DFT results

Formula & Symmetry & Case & Method & Remark & Result \\
\hline
GaZnPdRh & - & thin film exposing the (110) face, about 8 Å thick, with aluminum in place of the outermost gallium & rev-vdW-DF2 & doubtful & electronic density of states near the Fermi level (within about 0.2 eV) 0.376 states/eV per atom \\
tetragonal Ti5CN4 & I4/mmm, no. 139 & - & HSE06 & - & electronic density of states near the Fermi level (within about 0.2 eV) 0.310 states/eV per atom \\
hexagonal Ru3Mo2W & P-6m2, no. 187 & (11-20) slab, t_film = 4.1 Å & HSE06 & - & electronic density of states near the Fermi level (within about 0.2 eV) 0.645 states/eV per atom \\
ScIrGa & Pnma & (001) surface, 11.2 Å film & PBEsol & - & electronic density of states near the Fermi level (within about 0.2 eV) 0.613 states/eV per atom \\
tetragonal Al5ZrSc2 & I4/mmm, no. 139 & (100) slab, t_film = 10.2 Å & optB88-vdW & - & electronic density of states near the Fermi level (within about 0.2 eV) 0.598 states/eV per atom \\
orthorhombic MoHfGe & Pnma, no. 62 & (001) slab, t_film = 4.1 Å & PBEsol & - & electronic density of states near the Fermi level (within about 0.2 eV) 0.916 states/eV per atom \\
NiIrSrSb2 & - & thin film exposing the (100) face, ~11 Å thick, indexed on the ordered crystal's axes, outermost Ir replaced by Ru & HSE06 & - & electronic density of states near the Fermi level (within about 0.2 eV) 0.508 states/eV per atom \\
rhombohedral VInCGe & R3m, no. 160 & freestanding sheet, N = 4 layers & rev-vdW-DF2 & - & electronic density of states near the Fermi level (within about 0.2 eV) 0.378 states/eV per atom \\
Co3Ag2Al & C2/m & (100) surface, 12.2 Å film & PBEsol & - & electronic density of states near the Fermi level (within about 0.2 eV) 0.952 states/eV per atom; spin polarization around the Fermi energy -61.72 %; maximum spin magnetic moment on a single atom 1.692 μ_B \\
NiIrCr & - & thin film exposing the (010) face, slab thickness of about 8 Å, surface indexed in the ordered cell & r²SCAN & - & electronic density of states near the Fermi level (within about 0.2 eV) 0.946 states/eV per atom \\
tetragonal RhRuZr4 & P4/mmm, no. 123 & (110) slab, t_film = 9.3 Å & r²SCAN+rVV10 & - & electronic density of states near the Fermi level (within about 0.2 eV) 0.875 states/eV per atom \\
AlB2-type tantalum diboride & - & (10-11) slab, t_film = 16.6 Å & v2-sregTM & - & electronic density of states near the Fermi level (within about 0.2 eV) 0.265 states/eV per atom \\
cubic Al2CuCo & Fm-3m, no. 225 & (110) slab, t_film = 10.2 Å & r²SCAN+rVV10 & - & electronic density of states near the Fermi level (within about 0.2 eV) 0.573 states/eV per atom \\
rhombohedral ordered Zr0.75Ti0.25Te2 & R-3m, no. 166 & freestanding sheet, N = 2 layers & LDA & doubtful & electronic density of states near the Fermi level (within about 0.2 eV) 0.276 states/eV per atom \\
TaNb9 & P4/mmm & (110) surface, 4.6 Å film & r²SCAN & - & electronic density of states near the Fermi level (within about 0.2 eV) 1.095 states/eV per atom \\
Mg2Si & P4/nmm & (100) surface, 6.2 Å film & BLYP & doubtful & electronic density of states near the Fermi level (within about 0.2 eV) 0.662 states/eV per atom \\
tetragonal Al3V5 & I-4m2, no. 119 & (100) slab, t_film = 9.2 Å & HSE06 & - & electronic density of states near the Fermi level (within about 0.2 eV) 0.500 states/eV per atom \\
ScNiSn & F-43m & (110) surface, 4.3 Å film & vdW-DF-cx & - & electronic density of states near the Fermi level (within about 0.2 eV) 1.144 states/eV per atom \\
IrAu2Zn5 & I4/mmm & (100) surface, 8.0 Å film & r²SCAN & - & electronic density of states near the Fermi level (within about 0.2 eV) 0.265 states/eV per atom \\
orthorhombic Bi7La3 & Cmmm, no. 65 & (100) slab, t_film = 9.7 Å & HSE06 & - & electronic density of states near the Fermi level (within about 0.2 eV) 0.401 states/eV per atom \\
tetragonal AgNiZr4 & P4/mcc, no. 124 & (101) slab, t_film = 8.2 Å & WC & - & electronic density of states near the Fermi level (within about 0.2 eV) 1.292 states/eV per atom \\
monoclinic GeBiTe3 & P2_1/m, no. 11 & - & LDA & - & electronic density of states near the Fermi level (within about 0.2 eV) 0.527 states/eV per atom \\
BaPdGe & P213 & (110) surface, 14.3 Å film & r²SCAN+SOC & - & electronic density of states near the Fermi level (within about 0.2 eV) 0.349 states/eV per atom \\
trigonal Au6GeBi2 & P-3m1, no. 164 & (0001) slab, t_film = 17.4 Å & PBEsol & - & electronic density of states near the Fermi level (within about 0.2 eV) 0.366 states/eV per atom \\